First-principles data

Q: What does ωB97M-V//ωB97X-D3(BJ) give for gaseous SnF2Br⁺ (cation of: bromodifluorotin)?
A: The spin multiplicity of the lowest electronic state is 1.

Q: What does PBEsol ΔSCF on r2SCAN+rVV10 geometries give for an O atom (bonded to C and Al, and to Hf of the surface) of intact adsorbed AlMe2(OiPr) on a-HfO₂ functionalized with OH at 6.7 groups/nm² (areal coverage of 0.84 per square nanometer) (remark: not checked against measurements; one small patch, and a learned potential made the glass)?
A: The O 1s core-level shift (CLS) referenced to the O with bonded neighbors C and Al in the free Me2Al(OiPr) molecule is -0.98 eV.